DFT results

r2SCAN run on L12 FeNi3, element: Fe finished: range of ⁵⁷Fe Mössbauer isomer shifts across sites = 0.00 mm/s, ⁵⁷Fe Mössbauer quadrupole splitting ΔE_Q = 0.00 mm/s